DFT-r2SCAN run on fluorite-type NpH2, (1 0 0) facet, a half layer of H termination above Np finished: surface energy per unit area = 1.70 J m⁻²
DFT-HSE06 run on Ba2CaAl2As4 [C2/m], Pm on Ca's site (remark: 4f levels left out) finished: ε(+1/0) − Ev = 0.82 eV, Ec − ε(+1/0) = 0.01 eV
DFT-HSE06 run on xenotime-type ScPO4, O self-interstitial finished: ε(+1/0) − Ev = 1.03 eV, Ec − ε(+1/0) = 5.66 eV, ε(0/-2) − Ev = 3.62 eV, Ec − ε(0/-2) = 3.08 eV
r2SCAN+rVV10 run on Bi4SeS5 [C2/m, no. 12], (1 1 -2) facet, Bi2S2 termination above SeS, from the bulk band edges finished: conduction band minimum below the vacuum level = 4.44 eV
r2SCAN with HSE06 band edges run on Sr3W2O9 [C2/c, no. 15], La replacing Sr, 4e (0, 0.24, 0.25), under optimal growth conditions for forming this defect (remark: further charges may be stable) finished: defect formation energy at mid-gap = -1.35 eV
DFT-HSE06 run on HfZrO4 [Pc, no. 7], Y replacing Hf paired with Ga replacing Hf, alloy in an ordered configuration (remark: the host may rearrange around Ga_Hf–Y_Hf(+2); the host may rearrange around Ga_Hf(+1); the host may rearrange around Y_Hf(+1)) finished: binding energy of the complex for Fermi level at the host's own trapped hole's level (energy released on pairing) = 0.96 eV
DFT-r2SCAN run on β-CaAlF5, (0 1 1) facet, a half layer of F termination above F finished: surface energy per unit area = 0.63 J m⁻²
DFT-r2SCAN run on K3Lu(PO4)2 [P-3], neutral K vacancy, site 1a at 0 0 0, K-rich finished: formation energy of the unrelaxed defect = 5.35 eV, total moment difference (final − initial) = 1 μ_B
r2SCAN with HSE06 band edges run on SrCa3Hf4O12 [Pm, no. 6], Li replacing Sr (remark: further charges may be stable) finished: unpaired electron number in the q = +1 state = 0.00, unpaired electron number in the q = 0 state = 1, unpaired electron number in the q = -1 state = 0.00
DFT-r2SCAN run on L12 TaRh3, (1 1 0) facet, a half layer of Rh termination above TaRh finished: direction-averaged surface stress (tensile positive) = 1.5 N/m
DFT-r2SCAN run on TaNb2C3 [C2/m, no. 12], (1 0 -1) facet, TaNb2C3 termination above TaNb2C3 finished: surface energy per unit area = 1.61 J m⁻²
DFT-HSE06 run on Ti6Ga2O [Fm-3m], (110) surface, ending in 2 Ti over Ti2Ga2O, from the bulk band edges finished: conduction band minimum below the vacuum level = 3.51 eV
DFT-HSE06 run on BaCaSi [Pnma, no. 62], (1 0 0) facet, Ba termination above Ca, from the bulk band edges finished: conduction band minimum below the vacuum level = 1.45 eV
r2SCAN+U+rVV10 run on LiMnI4 [P2/m, no. 10] finished: magnetic polarization J = 0.24 T, Fermi-level spin polarization = 93 %
r2SCAN+rVV10 run on LaO(NO3) [Pcca, no. 54] finished: layer thickness d (between outermost atomic centres) = 9.30 Å, centre-to-centre layer separation in the crystal = 9.02 Å, min. interlayer contact length = 2.89 Å
r2SCAN+rVV10 with HSE06 band edges run on Cd2SeS [P3m1, no. 156], Se self-interstitial finished: unpaired electron number in the q = +2 state = 0.00, unpaired electron number in the q = +1 state = 1, unpaired electron number in the q = 0 state = 0.00